DFT results

[PBEsol] hexagonal GeO2, Ge-site Al (Al_{Ge}), 11.1% Al substitution: net μ_spin per cell = 1 μB, largest on-site spin moment = 0.196 μB
[r2SCAN+rVV10] GeSi5N8 (Pm), N-site C (C_{N}) (site 6 of 8), on 1 of 24 sublattice sites: net μ_spin per cell = 1 μB, largest on-site spin moment = 0.411 μB
[PBE] Ti3Co3Ge2Si (P-62m), Ge-site As (As_{Ge}), 16.7% As substitution (remark: doubtful): net μ_spin per cell = 1.686 μB, largest on-site spin moment = 0.186 μB
[PBEsol] ilmenite-type LiNbO3, neutral Nb vacancy (V_{Nb}), 40-atom supercell: net μ_spin per cell = 5 μB, largest on-site spin moment = 0.808 μB
[PBE+D3(BJ)] Mg4ZnO5 (C2/m), Mg-site Li (Li_{Mg}) (site 1 of 2), 8.33% Li substitution (remark: doubtful: the moment doesn't fit the electron count, so bands are partly filled on this k-mesh): net μ_spin per cell = 0.894 μB, largest on-site spin moment = 0.108 μB
[PBE] TlAlF4 (I4/mcm), Al-site Zn (Zn_{Al}), on 1 of 4 sublattice sites (remark: doubtful: the moment doesn't fit the electron count, so bands are partly filled on this k-mesh): net μ_spin per cell = 0.733 μB, largest on-site spin moment = 0.071 μB
[PBEsol] CuCrS2 (R3m), Cr-site Sn (Sn_{Cr}), on 1 of 7 sublattice sites: net μ_spin per cell = 17 μB, largest on-site spin moment = 2.509 μB
[PBEsol] C, N on a lattice site (N_{C}) in a sheet, doped with 3.12% nitrogen, biaxially strained in-plane by +1.5% (remark: doubtful: the moment doesn't fit the electron count, so bands are partly filled on this k-mesh): net μ_spin per cell = 0.556 μB, largest on-site spin moment = 0.062 μB
[WC] wurtzite GaN (P63mc), neutral N interstitial, 36-atom cell: net μ_spin per cell = 1 μB, largest on-site spin moment = 0.547 μB
[PBEsol] ScIn3N4 (P-43m), N-site C (C_{N}), on 1 of 16 sublattice sites: net μ_spin per cell = 0.997 μB, largest on-site spin moment = 0.330 μB
[HSEsol] Al3V3N8 (R3), C substituting for N (next to 3 Al), 12.5% C: net μ_spin per cell = 0.999 μB, largest on-site spin moment = 0.360 μB
[revPBE] HfZrGe2O8 (I-4), neutral Ge vacancy (site 1 of 2), 24-atom cell: net μ_spin per cell = 4 μB, largest on-site spin moment = 0.434 μB